Calculated properties

| Formula | System | Method | Remark | l = 0 component of the spin population in the atom's PAW augmentation sphere [electrons] | Atomic p spin population (PAW sphere) [electrons] |
|---|---|---|---|---|---|
| low-density non-crystalline InGaZnO4 (mass density 5.24 g/cm³) | O atom (neighbours Ga at 1.83 Å (which has 4 O), Ga at 1.86 Å (3 O), In at 2.22 Å (6 O); 3.11 Å from the defect) at an O vacancy (charge +1; the missing O was bonded to 2 In and 1 Ga; nearest metals In at 2.4 Å, In at 2.5 Å, Ga at 3.1 Å, Ga at 3.1 Å and In at 3.5 Å) | HSE06 on r2SCAN geometries | a learned potential made the glass; this form is never the stable one in HSE06 | 0.007 | 0.055 |